Calculated properties

DFT-LDA run on RuNiGa2 (No. 123) finished: lattice constant a = 2.971 Å, unit-cell edge length c = 5.606 Å, density ρ = 10.04 g cm⁻³, avg. NN distance rNN = 2.517 Å, minimum first-shell distance around Ni = 2.509 Å, first-shell Ni bond distance (max.) = 2.971 Å
DFT (PBEsol) run on ordered Sc0.5Al0.5N (No. 164) finished: lattice constant a = 3.020 Å, unit-cell edge length c = 14.80 Å, density ρ = 4.260 g cm⁻³, avg. NN distance rNN = 2.125 Å